Calculated properties

Q: What does PET-MAD-S 1.6 (machine-learned potential) give for the hafnium zirconate(110) surface (I41/a) (slab thickness = 7.2 Å)?
A: The surface energy is 1.2 J/m2.

Task: estimate the RPBE result for the NbTiSi4(010) surface (Amm2) (slab thickness = 7.0 Å) (remark: doubtful: it includes the strain energy of another functional's geometry).
Answer: surface energy 1.6 J/m2

Task: estimate the r²SCAN result for the Ti3ZrN4(11-20) surface (R-3m) (slab thickness = 7.7 Å) (remark: doubtful: it includes the strain energy of another functional's geometry).
Answer: surface energy 2.8 J/m2

Task: estimate the LDA result for the β-trigermanium tetranitride(0001) surface (slab thickness = 6.2 Å) (remark: doubtful: it includes the strain energy of another functional's geometry).
Answer: surface energy 2.3 J/m2

Task: estimate the PET-MAD-S 1.6 (machine-learned potential) result for the (010) surface of In2Ga2PAs3 (Cm) (6.2 Å film).
Answer: surface energy 0.6 J/m2

Q: What does r2SCAN+rVV10 give for the Nb2CN(100) surface (C2/m) (slab thickness = 20.0 Å) (remark: doubtful: it includes the strain energy of another functional's geometry)?
A: The surface energy is 1.7 J/m2.

Task: estimate the PET-MAD-S 1.6 (machine-learned potential) result for the WTaSi4(100) surface (C2/m) (slab thickness = 16.0 Å).
Answer: surface energy 2.0 J/m2

Task: estimate the GGA-PBE result for the WC-type niobium(III) nitride(11-20) surface (P-6m2) (slab thickness = 4.4 Å) (remark: doubtful: it includes the strain energy of another functional's geometry).
Answer: surface energy 3.0 J/m2